Simulation summary

According to PBEsol ΔSCF on r2SCAN+rVV10 geometries, a surface Ga atom (bonded to 4 O, and to N of the adsorbate; 2.0 Å below the adsorbate-free surface's top heavy atom) beside intact adsorbed Sn(NMe2)4 on bare amorphous InGaZnO4 (coverage 0.86 per nm²) (remark: its lab check passed, but had no case like this; one small patch, and a learned potential made the glass; its calibration, in a metal, may not carry over) has a binding energy E_b of the gallium 2p3/2 level with respect to the vacuum level of the surface without adsorbates (calibrated to one measured line) of 1122.91 eV.
At the PBEsol ΔSCF on r2SCAN+rVV10 geometries level, a surface Ga atom (bonded to 2 As, and to 2 O of the adsorbate; 0.6 Å below the adsorbate-free surface's top heavy atom) beside reacted O3 (split into O2 (on As and Ga) and O (on Ga)) on bare GaAs (110) substrate (0.74 nm⁻² coverage) (remark: its lab check passed, but had no case like this; its calibration, in a metal, may not carry over; other products may be lower) shows a binding energy E_b of the gallium 2p3/2 level with respect to the vacuum level of the surface without adsorbates (calibrated to one measured line) of 1122.15 eV.
At the PBEsol ΔSCF on r2SCAN+rVV10 geometries level, a surface Ga atom (bonded to 3 N, and to O of the adsorbate; level with the adsorbate-free surface's top heavy atom) beside intact adsorbed acetic acid on bare GaN(10-10) (coverage 1.01 per nm²) (remark: its lab check passed, but had no case like this; its calibration, in a metal, may not carry over; at best metastable, as a reacted form is lower) shows a binding energy E_b of the gallium 2p3/2 level with respect to the vacuum level of the surface without adsorbates (calibrated to one measured line) of 1121.79 eV.